Computed values

Formula	Functional	Remark	Result
R-3m RbPrSe2(0001) on Cmcm DyCl3(010)	r2SCAN+rVV10 with HSE06 band edges	4f levels left out	valence offset (film less substrate) 4.30 eV; conduction offset (film less substrate) 2.03 eV
CoPd on an a-HfO₂ substrate	r²SCAN	a learned potential made the glass; this method failed a lab check: effective work function on HfO₂	effective work function 4.68 eV
Hf in Cu at 650 K	r²SCAN	-	free energy of segregation to grain boundaries -0.845 eV; segregation energy at the deepest site -1.05 eV; volume added per dissolved atom 10.8 Å³
Ge(100) grown on LaN(100)	r2SCAN+rVV10	-	work of separation 1.24 J/m²; shortest distance across 1.91 Å; interface dipole 2.04 eV
1L-SnS/1L-SnS₂	HSE06 with r2SCAN's spin-orbit shift	unreliable, as it has next to no gap	calculated lower sheet's gap 2.46 eV; calculated upper sheet's gap 2.13 eV
ZnSnP₂(100)/Ba₂ZnO₃(001)	r2SCAN+rVV10 with HSE06 band edges	-	valence offset (film less substrate) 1.44 eV; conduction offset (film less substrate) -1.31 eV
R-3m LaCuO2(01-12) on R-3m CuGaO2(01-12), fit 2	r2SCAN+rVV10	-	work of separation 0.948 J/m²; shortest distance across 1.95 Å; interface dipole -1.15 eV
Pmmn Ag3Sn(100) on Fm-3m ZrO2(111)	r2SCAN+rVV10	this method failed a lab check: work of separation	work of separation 0.576 J/m²